interstitial H near the interface of HfO2/SiO2 on Si(110), 6.5 Å into the Si from interface 1, the upper (110) face of Si against SiO2, bonded to 2 Si at charge +1, bonded to 1 Si at charge -1 by HSE06 (remark: one site in one model) => net spin magnetic moment in charge state -1 0.00 Bohr magnetons, shortest bond length of the H atom, to Si, charge state -1 1.674 angstrom, IAO-based partial atomic charge on H at total charge -1 -0.24 e
4H-silicon carbide, C-Mg pair (C_Si–Mg_Si), ground-state configuration in each charge state by r²SCAN (remark: not checked against measurements) => minimum eigenvalue of the elastic dipole tensor P(q = -2), electron chemical potential at the VBM (positive for a defect that expands the host) -6.6 eV, intermediate principal value of the elastic dipole tensor (positive = expansive) for charge state -2, Fermi level at the VBM -2.1 eV, largest principal elastic dipole component, q = -2, Fermi level referenced to and set at the VBM (positive sign for lattice dilation) 0.7 eV
the gas-phase protolysis Ru(CH2CHCH2)2(cod) + HCl → Ru(CH2CHCH2)(cod)Cl + CH3CHCH2, cod: 1,5-cyclooctadiene by PBE0-D3(BJ)//ωB97X-D3(BJ) (remark: the same calculation in ωB97M-V missed its lab check on transition metals' reaction enthalpies) => enthalpy of reaction at 298 K -12.6 kJ mol⁻¹
wurtzite zinc oxide, In-vacancy pair (In_Zn–V_O), net magnetization 1 μB (q = +2), 0 μB (q = +1) by DD-r²SCAN (remark: one charge is never the lowest (negative U); the pair isn't bound at some charges; such values missed their lab check) => emission FWHM at 0 K for electron capture in charge state +2 0.37 eV